{"formula": "4Hc-TaSe2", "sg": "P63mc", "case": "Si substituting for Se (site 2 of 4), 12.5% Si", "xc": "hybrid DFT (HSE06)", "electronic DOS in a window of about ±0.4 eV centered on the Fermi energy [states/eV per atom]": 0.493}
{"formula": "orthorhombic Hf2TiN2O3", "sg": "Amm2, no. 38", "xc": "hybrid DFT (HSE06)", "a-axis length [Å]": 10.46, "b [Å]": 3.927, "lattice constant c [Å]": 10.22}
{"formula": "orthorhombic Fe4Co3NiPt4", "sg": "Imm2, no. 44", "xc": "MACE-MPA-0 (machine-learned potential)", "enthalpy of formation [eV atom⁻¹]": -0.11}
{"formula": "monoclinic Fr2Zn2Te3", "sg": "C2/m, no. 12", "xc": "r2SCAN+D3(BJ)", "theoretical min. direct gap [eV]": 0.841}
{"formula": "trigonal Nb3AlC2N2", "sg": "P3m1, no. 156", "case": "Al_Nb[0] (next to 1 C and 3 N), periodic cell with 32 atoms", "xc": "HSE12", "electronic DOS in a window of about ±0.4 eV centered on the Fermi energy [states/eV per atom]": 0.193}
{"formula": "tetragonal AgCu3", "sg": "P4/mmm, no. 123", "xc": "DFT (r2SCAN)", "mean atomic volume [Å3/atom]": 13.0}
{"formula": "monoclinic SnGe3Si", "sg": "Cm, no. 8", "case": "V_Si[0] (site 2 of 2), periodic cell with 30 atoms", "xc": "DFT (PBEsol)", "remark": "doubtful: it relaxed to a cell whose proportions differ from the given one's by over 8%", "electronic DOS in a window of about ±0.4 eV centered on the Fermi energy [states/eV per atom]": 0.255}
{"formula": "Cs3Li2Br5", "sg": "Imm2", "case": "neutral Cs vacancy (site 2 of 2), 30-atom cell", "xc": "vdW-DF2", "remark": "doubtful: the moment doesn't fit the electron count, so bands are partly filled on this k-mesh", "theoretical maximum gap around the Fermi energy [eV]": 4.184, "theoretical energy gap between occupied and unoccupied states [eV]": 0.000}
{"formula": "tetragonal TaNb4Ge3", "sg": "I4/mcm, no. 140", "xc": "PET-OMAD-S (machine-learned potential)", "mean atomic volume [Å3/atom]": 16.3}
{"formula": "RuIr2Co2", "case": "(0001) thin film, around 10 Å in thickness, indices relative to the ordered structure's axes, outermost Ir exchanged for Rh", "xc": "DFT (PBEsol)", "work function [eV]": 5.23}
{"formula": "tetragonal TiNb2Mn3", "sg": "P4/mmm, no. 123", "xc": "DFT (PBEsol)", "mean atomic volume [Å3/atom]": 13.5}
{"formula": "tetragonal Nb4BSi", "sg": "P4/mcc, no. 124", "xc": "MACE-MPA-0 (machine-learned potential)", "lowest q = 0 optical phonon frequency ν_opt (minus sign if imaginary) [cm-1]": -80.98}